Simulation summary

Task: estimate the PBEsol result for BaTa2As2O11 in #166 (applied [1-100]–[11-20] shear of +4.5%).
Answer: strain energy 5.246 meV/atom and shear stress 2.419 GPa

Q: What does MACE-MPA-0 (machine-learned potential) give for Au3In2 in #164 ((10-10) plane strained biaxially by +0.8%)?
A: The strain energy is 0.109 meV/atom and the half-trace of the in-plane stress tensor (compression negative) is 0.115 GPa.

Q: What does GFN1-xTB (tight binding) give for RhPd8 in #139 ((001) plane strained biaxially by +0.75%)?
A: The strain energy is 0.182 meV/atom and the half-trace of the in-plane stress tensor (compression negative) is 0.232 GPa.

Q: What does SevenNet-0 (machine-learned potential) give for In8As7Sb in #146 (-3% strain applied along the [11-20] axis)?
A: The strain energy is 2.990 meV/atom and the applied uniaxial stress (σ > 0 for tension) is -1.137 GPa.

Task: estimate the r2SCAN result for ZrTi2N3 in #139 (-2.25% strain applied along the [110] axis) (remark: doubtful).
Answer: strain energy 9.043 meV/atom

Task: estimate the optB88-vdW result for Cu2HgSiO4 in #31 (-0.75% strain applied along the [010] axis).
Answer: strain energy 0.124 meV/atom and applied uniaxial stress (σ > 0 for tension) -0.449 GPa

Task: estimate the r²SCAN+D3(BJ) result for LaF2I in #166 ((0001) plane strained biaxially by +3%).
Answer: strain energy 17.91 meV/atom and half-trace of the in-plane stress tensor (compression negative) 4.286 GPa

Q: What does r2SCAN give for ZnCdHg3S2Te3 in Pm (+0.5% biaxial strain in the (001) plane)?
A: The strain energy is 0.319 meV/atom and the half-trace of the in-plane stress tensor (compression negative) is 0.397 GPa.

Task: estimate the vdW-DF-C09 result for Mg2CdGeS4 in #8 ((001) plane strained biaxially by +3%) (remark: doubtful).
Answer: strain energy 16.44 meV/atom and half-trace of the in-plane stress tensor (compression negative) 4.347 GPa

Q: What does PBEsol give for SrMgSi in Pnma (-1% uniaxial strain along [100])?
A: The strain energy is 0.747 meV/atom and the applied uniaxial stress (σ > 0 for tension) is -0.948 GPa.

Q: What does r2SCAN give for Na4TeO5 in #79 (+1% (110) biaxial strain, out-of-plane dimension fixed)?
A: The strain energy is 0.939 meV/atom and the half-trace of the in-plane stress tensor (compression negative) is 1.154 GPa.

Q: What does MACE-MPA-0 (machine-learned potential) give for RuFeP4 in #10 (+2% (001) biaxial strain, out-of-plane dimension fixed)?
A: The strain energy is 14.05 meV/atom and the half-trace of the in-plane stress tensor (compression negative) is 7.743 GPa.

Q: What does PET-OMat-S (machine-learned potential) give for V7Ru in #139 (-1.5% strain applied along the [001] axis)?
A: The strain energy is 2.156 meV/atom and the applied uniaxial stress (σ > 0 for tension) is -3.443 GPa.

Q: What does SevenNet-l3i5 (machine-learned potential) give for MnFe5Ga4 in P4/mmm (+1.12% shear strain between [100] and [001])?
A: The strain energy is 0.433 meV/atom and the shear stress is 0.994 GPa.

Task: estimate the MACE-MPA-0 (machine-learned potential) result for α-TiPd (-0.5% strain applied along the [001] axis).
Answer: strain energy 0.191 meV/atom and applied uniaxial stress (σ > 0 for tension) -0.781 GPa

Q: What does PBEsol give for Rb2SrSn2S4 in C2/m (-1% biaxial strain in the (001) plane)?
A: The strain energy is 1.138 meV/atom and the half-trace of the in-plane stress tensor (compression negative) is -0.580 GPa.